Relaxed structures from a DFT study of a Si vacancy near the interface of SiO2 on Si(111)

They can include metastable forms and reference structures, such as a clean host or a free molecule. Learned potentials proposed many of the starting structures, and made any amorphous part.

A periodic cell (H6O85Si181, charge -2), relaxed in r2SCAN:
272
Lattice="11.5491 0 0 0 13.3358 0 -0.2515 0.7446 30.4363" pbc="T T T"
Si 9.519 3.69 0.56
Si 7.612 0.228 0.662
Si 0.051 6.992 0.741
Si 9.596 10.332 0.677
Si 5.593 10.411 0.714
Si 1.934 3.502 0.774
Si 5.685 3.692 0.797
Si 3.732 7.027 0.762
Si 7.617 6.938 0.856
Si 0.026 0.284 0.989
Si 3.635 0.412 1.057
Si 1.848 10.629 1.232
Si 7.634 2.511 1.38
Si 11.42 2.579 1.443
Si 7.588 9.248 1.352
Si 1.892 5.776 1.495
Si 9.614 5.883 1.471
Si 11.51 9.232 1.504
Si 9.546 12.535 1.501
Si 5.646 12.603 1.521
Si 5.655 5.904 1.578
Si 3.73 9.25 1.556
Si 3.852 2.607 1.754
Si 1.818 12.682 2.58
Si 7.634 2.475 3.772
Si 11.46 2.543 3.8
Si 9.575 5.84 3.828
Si 7.61 9.201 3.76
Si 9.574 12.451 3.848
Si 1.866 5.824 3.856
Si 5.689 5.857 3.909
Si 3.794 9.228 3.899
Si 11.447 9.21 3.854
Si 5.657 12.483 3.87
Si 3.775 2.542 4.029
Si 1.826 1.25 4.329
Si 0.102 11.494 4.408
Si 3.579 11.516 4.454
Si 5.717 1.372 4.632
Si 9.554 1.368 4.567
Si 7.639 4.705 4.569
Si 11.476 4.731 4.63
Si 1.843 8.073 4.581
Si 5.708 8.088 4.624
Si 9.526 8.071 4.58
Si 7.614 11.411 4.589
Si 3.777 4.763 4.716
Si 1.834 1.279 6.778
Si -0.052 11.385 6.798
Si 3.757 11.388 6.835
Si 9.556 1.37 6.93
Si 7.641 4.713 6.933
Si 1.852 8.05 6.935
Si 9.543 8.05 6.948
Si 7.629 11.36 6.943
Si 5.719 1.365 6.975
Si 3.774 4.722 7.034
Si 11.487 4.708 6.97
Si 5.715 8.062 6.975
Si 3.761 0.246 7.695
Si 7.639 0.245 7.735
Si 11.474 0.228 7.692
Si 1.846 3.517 7.667
Si 5.724 3.596 7.732
Si 9.552 3.592 7.721
Si 11.481 6.939 7.732
Si 1.84 10.284 7.681
Si 5.671 10.293 7.718
Si 9.588 10.285 7.697
Si 7.627 6.933 7.751
Si 3.773 6.952 7.755
Si 1.852 3.555 10.041
Si 1.833 10.245 10.045
Si 3.77 0.255 10.076
Si 5.733 3.591 10.078
Si 9.555 3.596 10.072
Si -0.058 6.93 10.091
Si 3.781 6.931 10.098
Si 7.628 6.928 10.115
Si 5.7 10.266 10.08
Si 9.567 10.262 10.074
Si 7.634 13.574 10.087
Si 11.463 13.572 10.066
Si -0.084 2.464 10.841
Si 3.797 2.497 10.842
Si 1.839 12.452 10.843
Si 7.649 2.459 10.863
Si 1.863 5.785 10.857
Si 5.693 5.801 10.889
Si 9.567 5.822 10.868
Si -0.082 9.14 10.91
Si 3.763 9.158 10.85
Si 7.637 9.166 10.877
Si 5.699 12.479 10.887
Si 9.538 12.471 10.913
Si -0.079 2.468 13.192
Si 3.815 2.524 13.195
Si 7.666 2.45 13.214
Si 1.879 5.79 13.231
Si 9.585 5.821 13.219
Si 3.763 9.143 13.194
Si 7.643 9.154 13.246
Si 1.831 12.43 13.195
Si 5.691 5.784 13.251
Si -0.097 9.119 13.294
Si 5.702 12.474 13.26
Si 9.51 12.472 13.295
Si 1.886 1.354 13.819
Si 7.665 4.683 13.928
Si 5.698 8.032 13.934
Si 5.715 1.389 13.995
Si -0.051 4.682 14.003
Si 1.868 8.013 14.024
Si 3.766 11.346 14.007
Si 11.431 11.356 14.048
Si 9.576 1.369 14.093
Si 9.511 8.004 14.123
Si 3.769 4.708 14.156
Si 7.588 11.342 14.151
Si 1.926 1.326 16.104
Si 7.695 4.642 16.247
Si 5.714 1.394 16.342
Si 5.691 8.018 16.258
Si -0.016 4.686 16.357
Si 1.883 8.015 16.388
Si 3.736 11.326 16.36
Si 11.37 11.34 16.412
Si 9.605 1.383 16.496
Si 9.47 7.933 16.532
Si 3.773 4.71 16.611
Si 7.538 11.31 16.581
Si 3.795 13.569 17.019
Si 1.819 3.425 17.144
Si 1.763 10.255 17.087
Si 0.071 13.597 17.055
Si 5.801 3.618 17.151
Si 9.619 3.654 17.227
Si 7.441 6.767 17.175
Si -0.04 6.906 17.156
Si 7.602 13.617 17.155
Si 3.848 7.025 17.301
Si 5.549 10.129 17.272
Si 9.477 10.157 17.311
H 3.742 13.619 18.5
O 0.56 13.754 18.639
O 1.548 2.96 18.729
O 6.897 6.436 18.733
O 1.656 10.295 18.726
O 7.402 0.484 18.786
O 6.133 3.841 18.768
O 9.743 3.881 18.873
O 4.13 7.405 18.916
O 5.243 9.817 18.894
O 9.512 9.988 18.971
Si 1.197 1.602 19.544
Si 0.155 6.812 19.485
Si 6.559 5.129 19.665
H 1.187 5.831 19.898
Si 4.536 8.691 19.857
O 10.234 6.269 20.02
O 0.584 8.278 20.097
Si 1.61 9.545 20.147
Si 9.532 4.803 20.2
O 7.903 11.661 20.178
Si 7.996 13.271 20.166
O 2.513 1.056 20.309
O 9.534 13.724 20.317
Si 8.871 10.383 20.401
O 7.938 4.861 20.468
O 3.137 9.165 20.526
O 0.096 1.896 20.687
O 5.322 5.302 20.714
O 5.533 8.443 21.137
O 7.993 9.207 21.074
O 1.102 10.627 21.228
O 7.194 0.559 21.391
Si 10.619 0.873 21.404
O 10.036 10.735 21.448
O 10.185 4.163 21.515
O 4.733 1.405 21.593
Si 3.133 1.461 21.738
O -0.14 12.907 21.939
Si -0.123 11.293 22.026
O 2.684 2.974 22.127
Si 6.71 9.104 22.064
Si 5.2 5.453 22.325
Si 6.017 0.888 22.412
O 9.95 1.758 22.591
O 1.445 6.987 22.595
O 6.303 10.566 22.622
O 6.657 6.017 22.716
O 3.964 6.418 22.776
Si 10.405 3.305 22.855
O 2.593 13.802 22.91
H 0.709 7.464 22.986
O 5.096 4.073 23.167
O 5.581 12.932 23.241
O 0.387 3.303 23.284
O 6.565 1.973 23.46
Si 1.958 3.39 23.523
O 7.096 8.338 23.461
Si 2.562 6.387 23.61
O 0.004 10.863 23.564
Si 6.047 11.541 23.881
O 2.332 4.853 24.011
O 9.641 3.977 24.085
Si 7.026 6.83 24.05
Si 5.973 3.242 24.247
Si 2.281 0.752 24.492
O 2.398 2.35 24.679
O 8.427 6.28 24.674
O 4.825 11.051 24.806
O 7.346 11.752 24.836
O 7.222 4.014 24.901
O 2.304 10.948 24.932
O 0.773 13.677 24.864
O 2.422 7.149 25.038
Si 0.734 10.602 24.971
H 9.895 13.179 25.024
Si 8.66 4.713 25.108
O 5.796 6.556 25.092
O 0.637 9.028 25.267
O 3.365 13.282 25.38
O 5.006 2.827 25.467
Si 3.566 11.686 25.599
Si 11.132 13.074 25.797
Si 1.507 7.953 26.107
O 0.022 11.529 26.079
Si 7.55 11.984 26.437
O 9.231 4.596 26.614
Si 5.74 6.229 26.694
O 7.525 13.552 26.814
O 8.954 11.31 26.877
Si 5.075 3.209 27.045
O 0.369 7.158 26.961
O 5.786 4.671 27.11
O 7.072 6.971 27.177
O 2.511 8.622 27.182
O 6.367 11.269 27.237
O 3.769 11.44 27.182
O 10.957 13.839 27.2
O 4.38 6.801 27.315
O 5.88 2.047 27.807
O 8.405 2.453 27.755
O 3.656 3.265 27.768
O 10.643 9.392 27.777
O 1.574 1.803 27.877
Si 7.304 1.322 27.978
Si 9.415 3.677 27.953
Si 3.786 8.105 28.047
O 4.931 9.236 28.021
Si 5.037 10.846 28.016
O 10.877 3.009 28.065
O 9.496 7.064 28.096
Si 10.93 7.811 28.085
Si 9.316 10.286 28.083
O 8.076 9.24 28.182
Si 0.03 1.556 28.26
Si 7.992 7.631 28.3
Si 2.631 2.59 28.819
O 9.138 4.485 29.325
O 9.453 11.116 29.449
O 0.045 7.655 29.534
O 3.37 7.743 29.543
O 5.095 11.379 29.518
O 7.4 14.03 29.451
O 1.923 3.83 29.609
O -0.079 0.955 29.75
O 7.285 7.277 29.686
O 3.227 1.474 29.836
H 5.281 4.459 29.75
H 1.629 11.928 30.274

A periodic cell (H6O85Si181, charge -2), relaxed in r2SCAN:
272
Lattice="11.5491 0 0 0 13.3358 0 -0.2515 0.7446 30.4363" pbc="T T T"
Si 9.577 3.602 0.59
Si 9.603 10.291 0.645
Si 11.45 0.239 0.698
Si 0.037 6.903 0.744
Si 1.842 10.283 0.724
Si 5.619 10.329 0.704
Si 7.751 0.129 0.764
Si 3.821 0.361 0.81
Si 1.976 3.433 0.772
Si 3.763 6.921 0.764
Si 5.734 3.554 0.862
Si 7.621 6.859 0.859
Si 7.608 9.178 1.357
Si 7.714 2.406 1.453
Si 11.485 2.471 1.462
Si 1.895 5.713 1.5
Si 9.615 5.798 1.484
Si 11.467 9.141 1.478
Si 3.746 9.156 1.519
Si 1.874 12.531 1.452
Si 5.736 12.515 1.537
Si 5.677 5.791 1.59
Si 9.695 12.382 1.708
Si 3.851 2.482 1.767
Si 7.791 2.308 3.836
Si 11.493 2.48 3.847
Si 9.572 5.801 3.842
Si 7.564 9.181 3.772
Si 11.259 9.433 3.808
Si 1.592 12.473 3.817
Si 5.699 5.786 3.922
Si 1.819 5.872 3.859
Si 3.707 9.177 3.867
Si 5.772 12.453 3.893
Si 3.818 2.502 4.054
Si 10.445 11.937 4.21
Si 9.746 1.087 4.629
Si 1.861 1.339 4.621
Si 7.674 4.606 4.59
Si 11.478 4.7 4.635
Si 5.663 8.054 4.607
Si 9.492 8.057 4.556
Si 1.682 8.183 4.566
Si 3.677 11.431 4.578
Si 7.872 11.382 4.589
Si 5.784 1.344 4.662
Si 3.746 4.76 4.709
Si 11.279 11.477 6.711
Si 7.619 4.715 6.949
Si 1.78 8.098 6.921
Si 9.501 8.08 6.939
Si 3.687 11.389 6.942
Si 7.58 11.351 6.937
Si 1.797 1.358 6.988
Si 5.714 1.364 7.007
Si 9.558 1.377 6.965
Si 3.743 4.74 7.037
Si 11.457 4.723 6.985
Si 5.664 8.071 6.965
Si 1.669 10.349 7.621
Si 7.634 0.237 7.75
Si 5.694 3.607 7.743
Si 9.527 3.602 7.741
Si 7.588 6.948 7.74
Si 3.714 6.984 7.737
Si 11.429 6.962 7.731
Si 5.631 10.297 7.737
Si 11.425 0.231 7.792
Si 3.747 0.272 7.759
Si 1.817 3.59 7.766
Si 9.516 10.302 7.758
Si 1.755 10.279 10.012
Si 7.607 0.248 10.103
Si 3.748 0.269 10.13
Si 11.428 0.255 10.143
Si 1.82 3.602 10.117
Si 5.7 3.608 10.09
Si 9.525 3.611 10.091
Si 7.588 6.945 10.112
Si 3.735 6.957 10.09
Si 11.449 6.952 10.096
Si 5.652 10.278 10.099
Si 9.512 10.272 10.119
Si 3.694 9.187 10.834
Si 3.769 2.52 10.874
Si 7.617 2.473 10.873
Si 11.43 2.491 10.883
Si 1.825 5.829 10.893
Si 5.65 5.824 10.887
Si 9.527 5.839 10.872
Si 7.584 9.175 10.901
Si 11.423 9.159 10.927
Si 1.807 12.465 10.874
Si 5.677 12.49 10.917
Si 9.498 12.483 10.955
Si -0.109 2.492 13.225
Si 3.789 2.543 13.223
Si 7.635 2.468 13.225
Si 9.55 5.839 13.222
Si 3.716 9.164 13.187
Si 1.805 12.443 13.22
Si 1.846 5.822 13.26
Si 5.654 5.804 13.254
Si 11.419 9.137 13.31
Si 7.598 9.169 13.268
Si 5.678 12.487 13.287
Si 9.475 12.488 13.33
Si 1.858 1.372 13.838
Si 7.631 4.703 13.933
Si 5.65 8.051 13.942
Si 5.689 1.405 14.013
Si -0.086 4.709 14.02
Si 1.833 8.04 14.05
Si 3.739 11.359 14.022
Si 9.544 1.39 14.113
Si 9.474 8.019 14.125
Si 11.402 11.374 14.067
Si 3.738 4.731 14.173
Si 7.559 11.355 14.185
Si 1.903 1.345 16.123
Si 7.668 4.659 16.253
Si 5.657 8.038 16.267
Si 5.692 1.409 16.358
Si -0.046 4.713 16.371
Si 1.856 8.036 16.41
Si 3.715 11.339 16.372
Si 11.351 11.359 16.428
Si 9.581 1.405 16.511
Si 9.44 7.946 16.529
Si 3.748 4.731 16.628
Si 7.521 11.326 16.614
Si 3.774 13.581 17.029
Si 1.743 10.273 17.104
Si 0.046 13.618 17.07
Si 1.788 3.451 17.153
Si 5.776 3.635 17.161
Si 9.593 3.675 17.244
Si 7.411 6.785 17.176
Si -0.071 6.93 17.171
Si 7.583 13.639 17.172
Si 3.823 7.045 17.321
Si 5.528 10.149 17.287
Si 9.467 10.162 17.318
H 3.731 13.616 18.509
O 1.497 2.998 18.737
O 6.876 6.454 18.737
O 1.637 10.31 18.742
O 0.53 13.782 18.655
O 7.4 0.522 18.804
O 6.119 3.856 18.776
O 9.72 3.9 18.89
O 4.112 7.427 18.934
O 5.218 9.841 18.907
O 9.543 9.949 18.973
Si 1.179 1.631 19.55
Si 0.132 6.829 19.498
Si 6.539 5.148 19.669
H 1.169 5.845 19.891
Si 4.515 8.715 19.872
O 10.217 6.283 20.046
O 0.57 8.289 20.122
O 7.944 11.657 20.1
Si 9.509 4.82 20.219
Si 1.592 9.56 20.161
Si 8.014 13.266 20.157
O 2.526 1.101 20.27
O 9.537 13.757 20.335
Si 8.884 10.373 20.385
O 7.914 4.883 20.48
O 3.117 9.181 20.545
O 0.108 1.904 20.725
O 5.295 5.321 20.71
O 7.978 9.22 21.061
O 5.513 8.485 21.154
O 1.091 10.646 21.24
Si 10.618 0.888 21.435
O 7.206 13.801 21.415
O 4.772 1.416 21.528
O 10.152 4.176 21.539
O 10.024 10.734 21.454
Si 3.173 1.48 21.692
Si -0.139 11.294 22.041
O -0.163 12.908 21.964
O 2.721 2.98 22.125
Si 6.703 9.148 22.061
Si 5.179 5.476 22.32
Si 6.025 0.884 22.389
O 9.963 1.781 22.628
O 1.391 6.884 22.602
O 6.329 10.626 22.61
O 6.632 6.066 22.692
O 3.933 6.425 22.774
O 2.668 13.788 22.846
Si 10.422 3.331 22.877
H 0.637 7.34 22.98
O 5.093 4.093 23.161
O 0.418 3.334 23.256
O 5.547 12.976 23.272
O 6.604 2.004 23.38
Si 1.986 3.38 23.521
O 7.083 8.384 23.459
Si 2.54 6.359 23.622
O -0.01 10.838 23.572
Si 6.041 11.579 23.883
Si 7.017 6.869 24.027
O 9.709 4.018 24.137
O 2.379 4.822 24.058
Si 6.004 3.246 24.198
Si 2.302 0.712 24.415
O 8.426 6.321 24.636
O 2.403 2.305 24.655
O 0.779 13.616 24.676
O 7.243 4.048 24.816
O 4.826 11.038 24.79
O 2.306 10.888 24.93
O 7.327 11.809 24.85
H 9.892 13.093 24.87
O 2.385 7.153 25.03
Si 0.726 10.589 24.98
Si 8.658 4.76 25.088
O 5.792 6.582 25.069
O 0.597 9.027 25.311
O 5.098 2.768 25.441
O 3.336 13.242 25.357
Si 3.559 11.651 25.587
Si 11.133 13.083 25.64
Si 1.479 7.938 26.12
O 0.039 11.57 26.064
Si 7.544 11.984 26.457
O 9.109 4.66 26.632
Si 5.74 6.241 26.665
O 8.945 11.273 26.849
O 10.968 0.669 26.936
O 7.538 13.535 26.896
Si 5.14 3.205 27.006
O 0.342 7.128 26.962
O 5.823 4.679 27.056
O 7.051 7.011 27.16
O 2.486 8.585 27.206
O 6.361 11.243 27.236
O 3.767 11.418 27.173
O 4.368 6.778 27.289
O 3.663 3.28 27.617
O 5.97 2.109 27.844
O 8.524 2.41 27.797
O 10.969 3.176 27.799
O 10.632 9.371 27.788
O 1.584 1.758 27.947
Si 9.448 3.715 27.916
Si 3.775 8.068 28.049
O 4.911 9.21 28.026
Si 5.029 10.82 28.013
Si 7.372 1.329 28.051
Si -0.019 1.674 28.063
O 9.472 7.047 28.1
Si 10.91 7.785 28.091
Si 9.308 10.274 28.076
O 8.068 9.233 28.221
Si 7.973 7.624 28.305
Si 2.714 2.609 28.736
O 9.236 4.428 29.352
O 9.438 11.141 29.418
O 11.055 1.093 29.482
O 0.028 7.609 29.536
O 3.392 7.67 29.546
O 5.086 11.353 29.519
O 7.479 14.04 29.529
O 3.555 1.554 29.635
O 2.011 3.798 29.6
O 7.268 7.229 29.681
H 1.617 10.973 29.665
H 5.354 4.302 29.811

A periodic cell (H6O85Si181, charge -2), relaxed in r2SCAN:
272
Lattice="11.5491 0 0 0 13.3358 0 -0.2515 0.7446 30.4363" pbc="T T T"
Si 9.541 3.688 0.564
Si 7.611 0.248 0.672
Si 11.461 0.339 0.703
Si 1.954 3.476 0.747
Si 9.585 10.32 0.699
Si 5.594 10.396 0.729
Si 3.753 0.464 0.791
Si 5.664 3.674 0.819
Si 0.052 6.995 0.774
Si 3.736 7.03 0.783
Si 7.617 6.92 0.871
Si 1.841 10.537 0.96
Si 7.64 2.527 1.392
Si 11.436 2.551 1.433
Si 7.584 9.224 1.374
Si 1.898 5.755 1.49
Si 9.621 5.871 1.488
Si 11.506 9.243 1.547
Si 9.552 12.531 1.499
Si 5.653 12.591 1.522
Si 5.651 5.89 1.593
Si 3.719 9.265 1.583
Si 3.837 2.557 1.772
Si 1.837 12.806 1.758
Si 0.071 2.215 3.79
Si 7.643 2.514 3.786
Si 9.655 5.771 3.843
Si 7.605 9.125 3.777
Si 1.877 5.755 3.857
Si 5.617 5.817 3.924
Si 3.707 9.338 3.927
Si 11.502 9.301 3.898
Si 5.675 12.514 3.886
Si 9.536 12.468 3.864
Si 3.61 2.237 4.041
Si 1.813 0.242 4.218
Si 5.724 1.405 4.628
Si 9.552 1.376 4.571
Si 0 4.518 4.594
Si 7.641 4.747 4.577
Si 1.839 8.044 4.6
Si 5.636 8.097 4.628
Si 9.588 8.054 4.588
Si 7.601 11.34 4.592
Si 0.06 11.623 4.615
Si 3.74 4.557 4.672
Si 3.602 11.674 4.662
Si 1.841 1.158 6.75
Si 9.567 1.331 6.943
Si -0.037 4.627 6.945
Si 7.64 4.68 6.941
Si 5.714 1.33 6.983
Si 3.756 4.643 7.002
Si 1.851 8.014 6.954
Si 5.702 8.022 6.98
Si 9.551 8.002 6.957
Si 7.627 11.328 6.957
Si 3.785 11.371 6.992
Si 11.449 11.36 6.951
Si 7.641 0.219 7.743
Si 1.851 3.413 7.659
Si 5.719 3.56 7.736
Si 9.558 3.557 7.72
Si -0.061 6.871 7.721
Si 3.768 6.885 7.74
Si 1.832 10.244 7.727
Si 3.758 0.242 7.785
Si 11.481 0.22 7.776
Si 7.624 6.895 7.751
Si 5.698 10.239 7.766
Si 9.555 10.223 7.754
Si 1.855 3.515 10.038
Si 5.733 3.564 10.085
Si 9.558 3.567 10.075
Si -0.056 6.889 10.087
Si 3.778 6.888 10.091
Si 7.625 6.903 10.122
Si 1.832 10.215 10.084
Si 5.707 10.236 10.121
Si 9.555 10.229 10.121
Si 7.635 13.544 10.099
Si 3.783 13.574 10.144
Si 11.449 13.552 10.129
Si -0.083 2.448 10.869
Si 7.65 2.433 10.869
Si 3.799 2.483 10.874
Si 1.863 5.745 10.86
Si 5.693 5.773 10.895
Si 9.565 5.792 10.868
Si -0.083 9.1 10.924
Si 3.763 9.117 10.859
Si 7.634 9.13 10.916
Si 1.838 12.432 10.872
Si 5.709 12.453 10.925
Si 9.529 12.443 10.95
Si 7.667 2.432 13.221
Si -0.077 2.458 13.214
Si 3.817 2.515 13.223
Si 1.88 5.771 13.237
Si 9.584 5.801 13.22
Si 3.764 9.119 13.203
Si 1.832 12.413 13.217
Si 5.689 5.767 13.259
Si -0.095 9.097 13.307
Si 7.641 9.136 13.279
Si 5.712 12.455 13.292
Si 9.502 12.453 13.326
Si 1.887 1.341 13.838
Si 7.664 4.666 13.932
Si 5.717 1.375 14.012
Si -0.053 4.673 14.015
Si 1.869 7.992 14.034
Si 5.695 8.013 13.951
Si 3.768 11.326 14.014
Si 9.576 1.356 14.107
Si 9.514 7.982 14.129
Si 11.43 11.339 14.061
Si 3.769 4.699 14.175
Si 7.591 11.325 14.193
Si 1.929 1.323 16.123
Si 7.693 4.638 16.251
Si 5.693 8.018 16.272
Si 5.717 1.392 16.359
Si -0.019 4.689 16.367
Si 1.887 8.008 16.396
Si 3.741 11.317 16.362
Si 11.375 11.338 16.423
Si 9.608 1.385 16.506
Si 9.478 7.925 16.53
Si 3.773 4.713 16.628
Si 7.548 11.309 16.62
Si 3.8 13.559 17.028
Si 1.768 10.249 17.089
Si 0.071 13.598 17.071
Si 1.815 3.431 17.151
Si 5.799 3.62 17.164
Si 9.615 3.657 17.238
Si 7.45 6.769 17.169
Si -0.035 6.905 17.172
Si 7.608 13.625 17.174
Si 3.853 7.029 17.32
Si 5.554 10.134 17.284
Si 9.492 10.143 17.32
H 3.754 13.587 18.509
O 1.523 2.98 18.735
O 6.916 6.45 18.73
O 1.657 10.285 18.727
O 0.546 13.767 18.659
O 7.421 0.526 18.803
O 6.133 3.856 18.78
O 9.727 3.892 18.884
O 4.133 7.424 18.932
O 5.233 9.837 18.904
O 9.557 9.936 18.977
Si 0.15 6.816 19.501
Si 1.198 1.617 19.551
Si 6.558 5.154 19.664
H 1.179 5.832 19.916
Si 4.529 8.715 19.87
O 10.226 6.279 20.033
O 0.582 8.28 20.12
O 7.968 11.665 20.094
Si 9.518 4.815 20.21
Si 1.604 9.549 20.153
Si 8.028 13.273 20.161
O 2.542 1.086 20.277
O 9.546 13.773 20.349
Si 8.9 10.377 20.385
O 7.925 4.878 20.486
O 3.128 9.173 20.543
O 0.129 1.903 20.726
O 5.31 5.365 20.69
O 7.983 9.238 21.07
O 5.522 8.498 21.158
O 1.104 10.647 21.221
Si 10.637 0.895 21.442
O 7.207 13.797 21.416
O 4.776 1.412 21.545
O 10.167 4.169 21.523
O 10.041 10.736 21.453
Si 3.176 1.474 21.702
Si -0.12 11.295 22.032
O -0.145 12.909 21.959
O 2.717 2.973 22.127
Si 6.704 9.175 22.065
Si 5.184 5.521 22.297
Si 6.04 0.899 22.4
O 9.996 1.787 22.641
O 1.386 6.892 22.626
O 6.319 10.655 22.605
O 6.627 6.115 22.694
O 3.934 6.458 22.765
Si 10.43 3.347 22.874
O 2.666 13.787 22.858
H 0.631 7.339 23.015
O 5.106 4.122 23.105
O 0.421 3.391 23.266
O 5.579 13.009 23.316
O 6.621 2.041 23.367
Si 1.991 3.394 23.522
O 7.082 8.427 23.472
Si 2.551 6.371 23.63
O 0.016 10.839 23.562
Si 6.054 11.592 23.896
Si 7.011 6.911 24.034
O 9.685 4.037 24.113
O 2.42 4.829 24.055
Si 5.999 3.287 24.164
Si 2.292 0.722 24.423
O 8.423 6.354 24.629
O 2.383 2.314 24.658
O 0.769 13.625 24.683
O 7.226 4.087 24.811
O 4.835 11.062 24.807
O 2.315 10.903 24.943
O 7.349 11.785 24.86
H 9.884 13.085 24.85
O 2.397 7.151 25.047
Si 0.736 10.597 24.978
Si 8.649 4.79 25.072
O 5.79 6.639 25.086
O 0.613 9.032 25.305
O 5.045 2.832 25.378
O 3.33 13.262 25.369
Si 3.564 11.674 25.6
Si 11.117 13.082 25.634
Si 1.501 7.959 26.129
O 0.031 11.572 26.054
Si 7.555 12.031 26.459
O 9.121 4.694 26.609
Si 5.742 6.272 26.678
O 7.535 13.601 26.826
O 10.927 0.668 26.929
Si 5.075 3.248 26.947
O 8.957 11.353 26.904
O 5.793 4.701 27.031
O 0.374 7.169 27.003
O 7.077 6.997 27.181
O 2.519 8.632 27.189
O 3.772 11.45 27.186
O 4.386 6.812 27.338
O 6.372 11.326 27.268
O 3.608 3.335 27.578
O 5.881 2.117 27.754
O 8.431 2.491 27.788
O 10.906 3.161 27.835
O 10.638 9.418 27.773
O 1.548 1.806 27.88
Si 9.407 3.755 27.909
Si 7.297 1.383 27.978
O 4.952 9.25 27.993
Si 5.041 10.861 28.021
Si -0.044 1.668 28.055
O 9.498 7.092 28.125
Si 10.93 7.843 28.11
Si 3.798 8.128 28.055
Si 9.312 10.308 28.092
O 8.07 9.263 28.186
Si 7.99 7.653 28.311
Si 2.665 2.649 28.696
O 9.199 4.502 29.326
O 7.346 0.753 29.455
O 11.113 1.036 29.48
O 9.455 11.112 29.474
O 5.075 11.36 29.536
O 3.481 1.575 29.596
O 1.971 3.834 29.572
O 0.038 7.723 29.565
O 3.39 7.804 29.563
O 7.285 7.286 29.694
H 5.257 4.438 29.769
H 1.596 11.427 29.904
